HSE06 predicts that cubic Gd<sub>3</sub>Bi<sub>5</sub>O<sub>12</sub> in I-43m, #217 has a theoretical band gap of 3.9 eV.
HSE06 predicts that triclinic SrCu<sub>7</sub>Mn<sub>4</sub>GaGe<sub>3</sub>Se<sub>16</sub> in P1, #1 has a theoretical band gap of 1.3 eV.
HSE06 with spin-orbit coupling gives tetragonal Zn<sub>2</sub>SbI in I-42d, #122 a theoretical band gap of 1.9 eV.
HSE06 gives cubic CaO<sub>2</sub> in Pa-3, #205 a theoretical band gap of 5.7 eV.
an optimally tuned hybrid with spin-orbit coupling predicts that monoclinic Cu<sub>2</sub>ZnSiSe<sub>2</sub>S<sub>2</sub> in C2, #5 has a theoretical band gap of 2.3 eV.
r²SCAN gives Ta3Mo2Sb2 in I4/mmm a theoretical band gap of 0.0 eV.
r2SCAN+rVV10 gives Sc5GeTa18S36 in P321 a theoretical band gap of 0.0 eV.
r²SCAN predicts that orthorhombic Re<sub>7</sub>MnB<sub>16</sub> in Pmma, #51 has a theoretical band gap of 0.0 eV.